Calculated properties

HSE06 hybrid DFT run on tetragonal Ba2Au (space group I4/mmm, #139) finished: mean atomic volume = 42.6 Å³ per atom
HSE06 hybrid DFT run on MgIn2Sc3Cu6 (space group Immm) finished: mean atomic volume = 16.4 Å³ per atom